Simulation summary

1. amorphous HfO$_2$ with 6.7 OH/nm², reaction Hf(NMe2)4 → HfC8H24N4(H)* (in which the surface's O-H bond parts, with what it took from the surface in brackets; Hf(NMe2)4 = tetrakis(dimethylamido)hafnium) at a full inhibitor layer of acetylacetone (enol) (bound by Hacac + OH* → C5H7O2* + H2O; 3.3 per nm²), less one molecule per cell,, simulation cell cross-section 1.19 nm²: r2SCAN+rVV10 (remark: not checked against measurements; one patch of a glass that a learned potential made) reaction energy to the adsorbed products, relative to the separated reactants -0.76 eV
2. the reaction H2* → 2 H* on Al-terminated θ-CuAl2(001) precovered with 2.7 (Cp) per nm², 1.83 nm² cell: r2SCAN+rVV10//rev-vdW-DF2 (remark: not checked against measurements) reaction energy relative to isolated adsorbed species, without coadsorbate interactions -0.24 eV
3. surface reaction between WCl$_5$* and AlH$_3$* giving AlH$_3$Cl* and WCl$_4$* on tungsten (110): r2SCAN+rVV10//rev-vdW-DF2 (remark: this method puts whole depositions too far uphill) reaction energy relative to isolated adsorbed species, without coadsorbate interactions -0.93 eV
4. amorphous SiO$_2$ with 4.1 OH/nm², reaction O-H* + MoO2Cl2 → O-MoO2Cl* + HCl at a full inhibitor layer of butylphosphonic acid (bound by BuPO3H2 + OH* → PC4H10O3* + H2O; 3.4 per nm²), simulation cell cross-section 1.45 nm²: HSE06-D3(BJ)//r2SCAN+rVV10 (remark: not checked against measurements; one patch of a glass that a learned potential made; the separated products may be too high; the slab has a lower form) reaction energy to the fully separated products, referenced to the separated reactants 0.85 eV
5. the reaction Al(CH3)3Cl* + MoCl4* → Al(CH3)2Cl* + Mo(CH3)Cl4* on Mo(321): RPBE//rev-vdW-DF2 (remark: this method puts whole depositions too far uphill) reaction energy relative to isolated adsorbed species, without coadsorbate interactions -0.45 eV
6. amorphous organosilicate dielectric (SiCOH) with a CH$_2$ bridge fraction of 0.25 (model composition Si$_{32}$C$_{16}$O$_{48}$H$_{32}$), reaction Si-O + HBr → Si-Br + H-O of one molecule with one Si-O bond, at a typical Si–O–Si linkage of 136°, breaking bond 1.62 Å, target Si bonded to 4 O, leaving O to 2 Si: rev-vdW-DF2 on r2SCAN+rVV10 geometries (remark: the same calculation in r2SCAN+rVV10 missed its lab check on reaction energies; the glass is a bond-switching model; the attacked bond doesn't fully break) product-state energy with the free molecule plus empty glass as the zero of energy (negative = more stable) 1.09 eV
7. amorphous Zr2Al2O7, reaction Al-O + H2O → Al-OH + H-O of one molecule with one Al-O bond, at one 1.81 Å bond picked for a low transition state, with the attacked Al bonded to 5 O, and the leaving O to 1 Al and 2 Zr at angles of 101° and 125° to the bond: rev-vdW-DF2 on r2SCAN+rVV10 geometries (remark: the same calculation in r2SCAN+rVV10 missed its lab check on reaction energies; a learned potential made the glass; other bonds change too; the search is unsure in glasses with a metal; the attacked bond doesn't fully break) product-state energy with the free molecule plus empty glass as the zero of energy (negative = more stable) 0.08 eV
8. surface decomposition of Al(CH$_3$)BrCl* to Al(CH$_3$)Br* + Cl* on the Al termination of Al$_3$Ta(110): optB88-vdW//rev-vdW-DF2 (remark: this method puts whole depositions too far uphill) reaction energy relative to isolated adsorbed species, without coadsorbate interactions 0.47 eV